crystal; case; functional; remark; result
gaseous CBr; name: bromomethylidyne radical; binary-encounter-Bethe (BEB) theory on Hartree-Fock orbitals with an ωB97M-V threshold; not checked against measurements; "total electron-impact ionization cross section at the peak 5.73 Å²; position of the maximum in the electron ionisation cross-section 66 eV"
low-density a-InGaZnO4 (ρ = 5.24 g/cm³); O atom (bonded to 2 In and 1 Ga at 1.85 to 2.13 Å) (the lower in coupling of 2 such), pristine, quenched model 8; r2SCAN with semicore states; "such values missed their lab check; a learned potential made the glass"; ¹⁷O quadrupolar coupling constant C_Q 3.16 MHz
magnesium oxide; Mg-site Fe, global-minimum configuration found for each charge state; HSE06; "the supercell may bias an open shell's anisotropy; not checked against measurements"; "ΔEf (q = -1, EF = E_VBM) at a hydrostatic volume change ΔV/V0 = -1.5% 78 meV; ΔEf (q = -1, EF = E_VBM) at a hydrostatic volume change ΔV/V0 = +1.5% -77 meV; formation energy relative to the unstrained crystal at -2% biaxial strain in the (001) plane, most stable orientation, defect charge -1, Fermi energy at the valence band edge 80 meV; formation energy relative to the unstrained crystal at +2% biaxial strain in the (001) plane, most stable orientation, defect charge -1, Fermi energy at the valence band edge -179 meV; ΔE_form (-1% strain, uniaxial stress ∥ [110], q = -1, EF at VBM, most stable orientation) -2 meV; ΔE_form (+1% strain, uniaxial stress ∥ [110], q = -1, EF at VBM, most stable orientation) -80 meV"
O vacancy in amorphous In–Ga–Zn–O with a cation ratio In:Ga:Zn of 1:3:6; 154-atom model no. 8; r2SCAN; "a learned potential made the glass; not checked against measurements; the RPA puts such levels lower in energy"; (+2/0) charge transition level below the conduction band minimum, between the most stable site of each charge state -0.32 eV
the aqueous cleavage of the Y-O bond of Y(OH)2(H2O)-OY(OH)2(H2O) (a cluster model of Y2O3) by HCl; 3 further explicit waters, etchant at 1 mol/L, its parts already together, a path on which the metal first binds the new group; ωB97M-V/SMD//B3LYP-D4; "this method missed its lab check; includes the metal's uptake of water; the metal may hold too few waters; forms with a further bridge, which can be much lower, were left out"; "Gibbs free energy of the reactant complex relative to the separated reactants at 25 °C -140.9 kJ mol⁻¹; Gibbs energy of activation Δ‡G for TS1 measured from the isolated reactants (formation of the Y-Cl bond, 25 °C) -121.5 kJ mol⁻¹; Gibbs free energy of the intermediate (bond intact, new non-water ligand on the metal) relative to the separated reactants at 25 °C -132.7 kJ mol⁻¹; Gibbs free energy change ΔG on going from the separated reactants to the second TS (Y–O scission) at 25 °C -85.5 kJ mol⁻¹; relative Gibbs energy of the post-reaction complex (25 °C, separated reactants as zero) -94.4 kJ mol⁻¹"
~20 Å melt-quenched TaN barrier between hcp Ru(0001) contacts; lowest-energy of 3 small samples, layers listed bottom to top, close-packed rows parallel; r2SCAN + Landauer transport; "this method missed its lab check on sharp joins of pure metals; a learned potential made the glass"; "AR 6.82 fΩ m²; mean electron reflectance 92.0 %; Landauer conductance per unit cross-sectional area 0.1350 ×10¹⁵ S/m²"
intermediate in the aqueous oxidation of the Si-Si bond of SiHF2-SiH3 (a cluster model of silicon) by peracetic acid; "3 further explicit waters, etchant at 1 mol/L, multistep oxidation; at this point: adduct"; ωB97M-V/SMD//B3LYP-D4; -; "Wiberg bond index of the Si–Si bond to the leaving group 0.92; central Si atomic charge (IAO) 1.30 e; partial charge on the leaving silicon from intrinsic atomic orbital analysis 0.30 e; Si-O Wiberg bond order (new bond) 0.44"
RuCl3(ads) → RuCl2(ads) + Cl(ads) on Al-terminated RuAl(100); -; RPBE//rev-vdW-DF2; "this method puts whole depositions too far uphill; a bond is so stretched that an adsorbate may be little more than its pieces"; ΔE of reaction with adsorbates at infinite separation -0.74 eV
a Si dangling bond (backed by two Si and one O) near the interface of HfO2/SiO2 on Si(001); 0.6 Å into the Si from interface 1, the upper (001) face of Si against SiO2, total charge 0, reaction: Si• + NH3 → Si-NH2 + H; RPBE; "one path at one site in one model; the bonds that change differ from those named; the released atom ends up bonded, not free; may include a change elsewhere in the stack; not checked against measurements"; transition-state energy relative to the isolated neutral dangling bond and gas-phase NH3 1.14 eV
amorphous In-Ga-Zn-O (In:Ga:Zn = 1:3:2); "Ga atom (neighbours O at 1.80, 1.87 and 1.90 Å; nearest metal Zn at 2.79 Å; 1.58 Å from the defect) at an O vacancy (charge +1; the missing O was bonded to 1 Ga and 3 Zn; nearest metals Zn at 1.4 Å, Ga at 1.6 Å, Ga at 3.2 Å, Zn at 3.2 Å and Ga at 3.6 Å)"; LAK on r2SCAN geometries; "a learned potential made the glass; this form is never the stable one in HSE06"; "integrated s spin density within the atom's PAW sphere 0.050 electrons; atomic p spin population (PAW sphere) 0.079 electrons; d-projected spin population within the atomic PAW sphere 0.015 electrons"
the reaction CHCHC* → CCHC* + H* on Co(0001); -; rev-vdW-DF2; -; "breaking C-H bond distance at the TS 1.72 Å; magnitude of the TS imaginary frequency with the slab atoms held fixed 740 cm-1; total net Bader charge of the adsorbed species in the TS geometry -1.00 e; E_ZPE(TS) − E_ZPE(IS) -0.13 eV"
gaseous VO2⁺; cation of: vanadium dioxide; ωB97M-V//ωB97X-D3(BJ); -; spin multiplicity of the lowest electronic state 1